First-principles data

theta-Al2O3, nitrogen substituting for oxygen, charge +2, spin 1/2, on the O site with 3 Al at a mean 1.83 Å, about C1 symmetry, nucleus: Al with 3 O at 1.72 to 1.75 Å and 1 N at 1.91 Å, 1.91 Å from the atom with the most spin
functional: HSE06
²⁷Al quadrupolar coupling constant: 9.26 MHz
ηQ: 0.59
Voronoi spin population of the atom: 0.003 electrons
integrated s spin density inside the atomic PAW sphere: -0.003 electrons
PAW-sphere p spin population of the atom: -0.003 electrons
d-orbital spin population in the atom's PAW sphere: 0.003 electrons

wurtzite AlN (space group No. 186), phosphorus substituting for nitrogen, charge +1, spin 1/2, about C3v symmetry, nucleus: Al with 3 N at 1.85 to 1.88 Å and 1 P at 2.22 Å, 2.22 Å from the atom with the most spin, mean of 3 alike
functional: PBEsol on HSE06 geometries
²⁷Al quadrupolar coupling constant: 5.59 MHz
Voronoi spin population of the atom: 0.010 electrons